First-principles data

1. Ta vacancy in a stack of amorphous SiO2 between TaN(001) electrodes with 4.0 more O per nm², interface 1, first electrode layer from the oxide, 5 nitrogen and 1 oxygen neighbours, N = 8.0×10¹³ cm⁻²: HSE06 (remark: one site in one model; includes another atom's leaving its site; a hybrid's energy for a metal is a doubtful reference; not checked against measurements) formation energy at the electrode's Fermi level (against bcc Ta) -0.06 eV
2. α-SnO, H_i–H_i complex, charge +2, C1 symmetry, atom: the defect's H with the longer distance to its nearest O, with 1 O as neighbours: r²SCAN (remark: the structure may be metastable in r2SCAN) largest eigenvalue of the on-site force-constant matrix (all other atoms held fixed) 36.7 eV/Å², second-largest eigenvalue of the single-atom Hessian (all other atoms frozen) 3.88 eV/Å², on-site force constant along the softest direction (all other atoms fixed) 2.44 eV/Å², harmonic zero-point energy difference (H minus D) 88 meV
3. clean (110) surface of InP following HCl adsorption to a coverage of 6.1 molecules/nm², A = 1.47 nm² per surface cell: r²SCAN+rVV10 (remark: a rebuilt layer, which a real surface needn't reach; from a provisional projection) ICOHP before modification, averaged over the intact back bonds between P and lifted surface In bound to 3 added Cl -5.07 eV, average ICOHP(In–P) after modification over the back bonds that remain intact for a lifted surface In bound to 3 added Cl -4.08 eV
4. gaseous GeCl(NMe2), name: chloro(dimethylamido)germanium: binary-encounter-Bethe (BEB) theory on G0W0 levels//ωB97X-D3(BJ) (remark: not checked against measurements) incident electron energy at maximum ionization cross section 68 eV